optPBE-vdW predicts that cubic CaSiO3 perovskite ((110)-plane biaxial strain: +3%) has an energy relative to the unstrained structure of 24.44 meV atom⁻¹ and a mean in-plane stress (negative in compression) of 13.51 GPa.

GGA-PBEsol predicts that AlGaScN3 (Imm2) (-3% (001) biaxial strain, out-of-plane dimension fixed) has an energy relative to the unstrained structure of 34.33 meV atom⁻¹ and a mean in-plane stress (negative in compression) of -19.62 GPa.